At the r2SCAN meta-GGA level, iron molybdenum oxide (FeMoO4) [P2/c] shows a crystallographic density Dx of 4.96 g cm⁻³, a formation energy with respect to competing phases of 57 meV atom⁻¹, a cohesion energy of 5.49 eV per atom and a density of states at the Fermi energy of 0.26 per eV per atom. In the lab, FeMoO4 (β (MnMoO4 type, monoclinic), C2/m) shows a density of 4.368 g/cm³ (X-ray density).
At the r2SCAN meta-GGA level, CsRbTe2 [P4/mmm] shows an E_f of -1.02 eV per atom.